Calculated properties

Q: What does r2SCAN give for Ag₂InSr₈ (C2/m)?
A: The number of electrons in occupied 4d states per Ag atom is 9.9, the silver 4d band centre (filled states only, Fermi level at zero) is -4.96 eV, the number of electrons in occupied 5s states per In atom is 1.7, the indium 5s band centre (filled states only, Fermi level at zero) is -4.93 eV, the number of electrons in occupied 5p states per In atom is 3.7 and the indium 5p band centre (filled states only, Fermi level at zero) is -0.93 eV.

Q: What does r2SCAN give for La2RuIr3Sb4 (P-4m2)?
A: The number of electrons in occupied 5d states per La atom is 2.2, the lanthanum 5d band centre (filled states only, Fermi level at zero) is -2.65 eV, the number of electrons in occupied 4f states per La atom is 0.2, the lanthanum 4f band centre (filled states only, Fermi level at zero) is -1.87 eV, the number of electrons in occupied 4d states per Ru atom is 7.6 and the ruthenium 4d band centre (filled states only, Fermi level at zero) is -2.24 eV.

Q: What does r2SCAN give for AuC₂PTi₄ (P-6m2)?
A: The number of electrons in occupied 3p states per P atom is 3.8 and the phosphorus 3p band centre (filled states only, Fermi level at zero) is -3.44 eV.

Q: What does r²SCAN+U give for Ba₃Mo₂O₉Ti (C2)?
A: The number of electrons in occupied 2p states per O atom is 5.1 and the DOS-weighted average of E − E_VBM over occupied O 2p states is -3.71 eV.

Q: What does r2SCAN give for Cu₄Ga₄Pd (I4/mmm)?
A: The number of electrons in occupied 4d states per Pd atom is 9.4, the palladium 4d band centre (filled states only, Fermi level at zero) is -3.67 eV, the number of electrons in occupied 3d states per Cu atom is 9.7, the copper 3d band centre (filled states only, Fermi level at zero) is -3.46 eV, the number of electrons in occupied 4s states per Ga atom is 1.2 and the gallium 4s band centre (filled states only, Fermi level at zero) is -6.84 eV.

Q: What does r2SCAN give for AsINa₆O₅ (F-43m)?
A: The number of electrons in occupied 4s states per As atom is 0.5, the DOS-weighted average of E − E_VBM over occupied As 4s states is -8.81 eV, the number of electrons in occupied 4p states per As atom is 1.2, the DOS-weighted average of E − E_VBM over occupied As 4p states is -5.28 eV, the number of electrons in occupied 2p states per O atom is 5.2 and the DOS-weighted average of E − E_VBM over occupied O 2p states is -2.41 eV.

Task: estimate the r2SCAN result for Au₂PbRb₂ (C2/c).
Answer: number of electrons in occupied 6p states per Pb atom 3.0 and lead 6p band centre (filled states only, Fermi level at zero) -2.11 eV

Q: What does r2SCAN give for Ca5PdGa2 (I4/mcm)?
A: The number of electrons in occupied 4d states per Pd atom is 9.7, the palladium 4d band centre (filled states only, Fermi level at zero) is -2.47 eV, the number of electrons in occupied 4s states per Ga atom is 1.5, the gallium 4s band centre (filled states only, Fermi level at zero) is -5.84 eV, the number of electrons in occupied 4p states per Ga atom is 3.2 and the gallium 4p band centre (filled states only, Fermi level at zero) is -1.33 eV.

Task: estimate the r2SCAN result for AlCa₂Pd₂ (Fdd2).
Answer: number of electrons in occupied 4d states per Pd atom 9.5, palladium 4d band centre (filled states only, Fermi level at zero) -3.26 eV, number of electrons in occupied 3p states per Al atom 2.7 and aluminum 3p band centre (filled states only, Fermi level at zero) -2.30 eV

Q: What does r2SCAN give for B₂CsNbO₆ (Pmn2₁)?
A: The number of electrons in occupied 2p states per O atom is 4.9 and the DOS-weighted average of E − E_VBM over occupied O 2p states is -2.54 eV.

Q: What does r2SCAN give for Co₃Ga₂Sm (P6/mmm)?
A: The number of electrons in occupied 4p states per Ga atom is 2.4 and the gallium 4p band centre (filled states only, Fermi level at zero) is -3.55 eV.

Q: What does r²SCAN+rVV10 give for Ge₂PaTe₆Tl₃ (C2/m)?
A: The number of electrons in occupied 6s states per Tl atom is 1.9, the DOS-weighted average of E − E_VBM over occupied Tl 6s states is -4.93 eV, the number of electrons in occupied 6p states per Tl atom is 1.1, the number of electrons in occupied 6d states per Pa atom is 2.9, the number of electrons in occupied 5f states per Pa atom is 1.6 and the DOS-weighted average of E − E_VBM over occupied Pa 5f states is -1.12 eV.